ordered ZrNiPdIn₀.₅Al₀.₅ (space group P4̄m2); DFT-r2SCAN; interband ε_2 at 3 eV: 11; interband ε_2 at 5 eV: 8.8
C14H12CdN6O2S2 (space group P21/c); r²SCAN+rVV10; N 2p orbital occupancy per atom: 3.8; band center ε_2p − E_VBM of occupied N states: -4.45 eV; H 1s orbital occupancy per atom: 0.6; band center ε_1s − E_VBM of occupied H states: -6.67 eV; S 3p orbital occupancy per atom: 4.4; band center ε_3p − E_VBM of occupied S states: -1.82 eV
MnNi₂Rh (space group P4/mmm); DFT-r2SCAN; bare intraband plasma frequency ħω_p: 5.61 eV; lowest principal unscreened plasma frequency: 5.51 eV; solar absorptance of an opaque sample: 34 %; daylight transmittance of a 10 nm film: 15 %; width of the energy range where the principal components of Re ε differ in sign: 0.00 eV; average interband contribution to Im(ε) in the 800–2500 nm range: 42
high carnegieite (NaAlSiO₄); r²SCAN + spin-orbit coupling; r2SCAN-calculated gap including spin-orbit effects: 5.18 eV
(NH4)2SnCl6 (space group Fm-3m); r²SCAN+rVV10; mean N Bader volume: 15.2 Å³; mean H Bader volume: 2.9 Å³; mean Sn Bader volume: 12.2 Å³; mean Cl Bader volume: 29.7 Å³
LaPtSn₃ (space group P2₁/m); DFT-r2SCAN; minimum platinum–tin bond distance d_min: 2.62 Å; minimum lanthanum–tin bond distance d_min: 3.18 Å
Ba₂CoBr₆ (space group P2₁/c); r²SCAN+U+rVV10; principal component of the electric field gradient at the barium site: 3.41 ×10²¹ V/m²; EFG asymmetry (Ba): 0.86; magnitude of C_Q(Ba): 19.5 MHz; highest-frequency Ba NQR line: 10.9 MHz; principal component of the electric field gradient at the cobalt site: 8.07 ×10²¹ V/m²; EFG asymmetry (Co): 0.15
Ta₂NbMn₉ (space group P1); DFT-r2SCAN; elastic stiffness C44: 87.9 GPa; elastic stiffness C55: 83.8 GPa; elastic stiffness C66: 108 GPa; elastic stiffness C14: 1.4 GPa; elastic stiffness C15: -0.6 GPa; elastic stiffness C16: -1.1 GPa